First-principles data

Crystal  Space group  Case  Functional  Shear elastic modulus [GPa]  Young modulus [GPa]
NiFeW2Si2  #63  nonmagnetic calculation  r²SCAN  174  436
MgCu2Br4  #121  -  r2SCAN+rVV10  10  26
Na2OHI  #62  -  PBE  2.8  8
Ni4SmGe  #65  -  PBE  61  160